With transition-state theory on RPBE with r2SCAN+rVV10's prefactor, we obtain for an isolated Pt adatom on Cu(110) under 3% biaxial tensile strain (remark: not checked against measurements; the adatom is metastable, as it's lower once it enters or rearranges the surface) a rate per path of hopping in the easiest direction (25 °C) of 110000 s⁻¹, a rate per path of hopping in the easiest direction (100 °C) of 3.1e+06 s⁻¹, a rate per path of hopping in the easiest direction (250 °C) of 1.4e+08 s⁻¹ and a rate per path of hopping in the easiest direction (400 °C) of 1.1e+09 s⁻¹.